DFT results

compound; system; theory; remark; share of N in the valence band edge; share of O in the valence band edge; share of Zr in the valence band edge; share of Zr in the conduction band edge; share of O in the conduction band edge; share of Ba in the conduction band edge
perovskite BaZrO3 with 1 La for Ba and 1 N for O in 8 formula units; lowest arrangement found, stress-free, space group C2; r2SCAN+rVV10; not checked against measurements; 0.46; 0.40; 0.12; 0.86; 0.06; 0.05